crystal  system  method  remark  most stable charge state for EF at the bixbyite In₂O₃ VBM [e]  equilibrium charge state (EF at the CBM of bixbyite-type In₂O₃) [e]
near-interfacial (V_O + H) defect in the a-Al₂O₃/bixbyite In₂O₃(001) heterostructure  4.7 Å into the bixbyite In2O3 from interface 1  TASK  one site in one model; shallow levels aren't counted; the passivant doesn't stay bonded at the defect; its depth differs with its charge  3  1